Formula; Symmetry; Theory; Intrinsic thermopower at 900 K with a scattering rate proportional to the density of states [μV/K]
orthorhombic CuPtRhS4; Imma, #74; HSE06+SOC; -730